DFT-PBEsol gives a 4-atom Mn cluster on Rh(111) (lowest heaped or upright form) a shortest Mn-Mn distance in the cluster of 2.37 Å, a shortest distance to a surface Rh atom of 2.42 Å, a net Bader charge of the cluster of 1.43 e, a μ_spin(cluster), Hirshfeld of 7.4 Bohr magnetons and an E_adh (vs. isolated cluster at its as-adsorbed geometry, positive if bound) of 9.91 eV.
DFT-r2SCAN predicts that interstitial As in zinc-blende GaAs [F-43m] (net spin 0 μB at charge +1 and 1 μB at charge 0, in a metastable form at charge +1) (remark: such barriers missed their lab check, and real ones can be far lower) has a classical electron-capture energy barrier from the crossing of the configuration-coordinate curves, initial charge +1 of 0.57 eV, a Marcus-theory energy barrier to electron capture, initial charge +1 of 0.73 eV, a classical hole capture barrier at charge 0 from the configuration coordinate diagram of 0.00 eV and a Marcus hole-capture barrier, q = 0 of 0.00 eV.
HSE06-D3(BJ)//r2SCAN+rVV10 gives the etch step *InF4 + HF(g) → *InF4-F + H (on 1 F) (HF splitting its H-F bond) on fluorinated bixbyite In2O3(111), with 10.1 F per nm² (1.78 nm² cell) (remark: one edge is a state of the slab's back; the surface has many forms, and lower ones may exist) a theoretical electronic band gap of the thin slab prior to the step, with surface states included of 2.50 eV, an E_HOMO (slab, before reaction, vs. vacuum) of -8.46 eV and a lowest unoccupied level of the slab relative to the vacuum level before reaction of -5.96 eV.
LAK on r2SCAN geometries predicts that an O atom (bonded to 3 In and 1 Ga; 3.61 Å from the defect) at interstitial H (charge +1; as a hydroxyl; nearest metals Ga at 2.4 Å, In at 2.6 Å, Ga at 2.7 Å, Ga at 3.1 Å and Ga at 3.2 Å) in amorphous In-Ga-Zn oxide (In:Ga:Zn = 3:2:1) (remark: such values missed their lab check; a learned potential made the glass; includes a lasting rearrangement of the glass) has a C_Q (e²qQ/h) of ¹⁷O of -2.05 MHz.
rev-vdW-DF2 predicts that the band of the skeletal bend at N bonded to two C and Ge (mixed with the Ge-N stretch of N bonded to two C and Ge; motion of the slab's own bonds; one mode per cell) at the reacting site after the step SiMe3(NMe2) → SiMe3* + NMe2* on clean germanium (100) surface with p(2×2) dimer buckling (1.3 nm² supercell) (remark: the product may have lower forms) has a harmonic vibrational frequency of 335 cm⁻¹.
binary-encounter-Bethe (BEB) theory on G0W0 levels//ωB97X-D3(BJ) predicts that gaseous Co(MeCp)(chd) (name: (1,3-cyclohexadiene)(methylcyclopentadienyl)cobalt) (remark: not checked against measurements) has a Maxwellian-averaged ionization rate coefficient at an electron temperature of 2 eV of 1.7e-15 m³/s, a Maxwellian-averaged ionization rate coefficient at an electron temperature of 3 eV of 1e-14 m³/s, a Maxwellian-averaged ionization rate coefficient at an electron temperature of 5 eV of 5.4e-14 m³/s and a Maxwellian-averaged ionization rate coefficient at an electron temperature of 10 eV of 2.5e-13 m³/s.
PBEsol ΔSCF on r2SCAN geometries gives the F_C–Mg_Si center in 4H-silicon carbide (4H polytype, charge -1, on the C site with 4 Si at 1.89 Å and the Si site with 4 C at 1.89 to 1.90 Å, atom: F with 1 Si at 1.64 Å and 1 Mg at 1.90 Å, part of the defect) (remark: such values missed their lab check, which had only other elements) a F 1s XPS chemical shift vs. F on the C site (q = +1) of -1.16 eV.
DFT-r2SCAN predicts that Mg-Si co-doped wurtzite Al₀.₆₇Sc₀.₃₃N with 2.08% Mg and 2.08% Si on the cation sites (zero stress, one Al₃₀Sc₁₆SiMgN₄₈ SQS supercell, best unconstrained minimum-energy path found for switching 48 f.u.) (remark: not checked against measurements) has an activation barrier for ferroelectric switching of 59.8 meV per formula unit.
DFT-PBEsol gives palladium monosilicide [Pnma] (MnP-type, b < a < c, uniaxial tension along [001], all other stress components relaxed) a true stress at 15% tensile strain of 11.6 GPa, a true stress at 17.5% tensile strain of 11.4 GPa and a true stress at 20% tensile strain of 9.73 GPa.
HISS predicts that Ni_Al in rhombohedral LAO [R3̄c] (spin state with total moment 0 μB for defect charge +1 and 1 μB for defect charge 0) (remark: such values missed their lab check) has an emission FWHM at 0 K for electron capture in charge state +1 of 0.59 eV.
DD-PBE0 on HSE06 geometries predicts that Cr_C in carbon [Fd3̄m] (spin-1/2 center with net charge -1 and nearly D_2d geometry) has a total net spin on carbon atoms of 0.06 electrons and a total net spin on chromium atoms of 0.94 electrons.
rev-vdW-DF2 gives the reaction SiCl* + H* → HCl* + Si* on Si-terminated tetragonal WSi2(112) precovered with 14.5 O per nm² (1.24 nm² surface supercell) (remark: the layer has a lower arrangement that the search missed; the barrier may be too high, as the path starts above the reactants' lowest state; the surface itself rearranges; the layer rearranges into a higher form than its reference, and a lower one may exist; may include a further rebuilding of the surface) a d(Si–Cl) at the transition state for the bond being cleaved of 2.81 Å, a d_TS(Cl-H), forming bond of 1.49 Å, a TS imaginary mode frequency with a frozen slab (absolute value) of 266 cm⁻¹, a transition-state net Bader charge of the adsorbate of 0.03 e and a zero-point energy correction to the forward activation energy of -0.08 eV.